Calculated properties

PBEsol predicts that the lanthanum platinum germanide LaPt$_{2}$Ge$_{2}$ (I4/mmm, #139) has an average volume per atom of 19 Å3/atom.